DFT results

1. a-SiO2 in the dried state (surface concentration of free OH: 1.4/nm²) with Si sites that are strained and exposed, reaction RuO4 → RuO3* + O* (opening one of the surface's Si-O bonds), 1.45 nm² cell, gas at 10 Pa: transition-state theory on rev-vdW-DF2//r2SCAN+rVV10 (remark: this method missed its lab check on sticking probabilities; a higher saddle may lie on the way; an unconfirmed saddle; one patch of a glass that a learned potential made; the product can fall back, so it assumes a further step that takes 1 s; the slab has a lower form; with estimated vibrations) log10 of the net rate per site in s⁻¹, ignoring competing reactions (150 °C) -12.8, log10 of the net rate per site in s⁻¹, ignoring competing reactions (250 °C) -12.8, log10 of the net rate per site in s⁻¹, ignoring competing reactions (350 °C) -12.8, log10 of the net rate per site in s⁻¹, ignoring competing reactions (450 °C) -12.8
2. a-Al2O3 with a surface OH coverage of 7.2 per nm², reaction OH* + ethanedithiol → C2H5S2* + H2O (ethanedithiol = 1,2-ethanedithiol), 1.11 nm² cell, gas at 10 Pa: transition-state theory on ωB97M-V//r2SCAN+rVV10 (remark: r2SCAN+rVV10 missed its lab check on sticking probabilities; one patch of a glass that a learned potential made; the slab has a lower form) log10 of the net rate per site in s⁻¹, ignoring competing reactions (150 °C) 1.2, log10 of the net rate per site in s⁻¹, ignoring competing reactions (250 °C) 0.5, log10 of the net rate per site in s⁻¹, ignoring competing reactions (350 °C) 0.0, log10 of the net rate per site in s⁻¹, ignoring competing reactions (450 °C) -0.3